With PBE+D3(BJ), we obtain for VSe2 (space group P-3m1) a density of electronic states g(E) within roughly 0.4 eV on either side of the Fermi level of 0.640 states/eV per atom and a maximum site-projected spin moment of 0.338 μB.
With DFT (LDA), we obtain for Pt2GeSi (space group Pmc21) (+0.75% uniaxial strain along [010]) a density of electronic states g(E) within roughly 0.4 eV on either side of the Fermi level of 0.257 states/eV per atom, a strain energy E_s of 0.345 meV atom⁻¹ and a uniaxial tensile stress (negative in compression) of 1.297 GPa.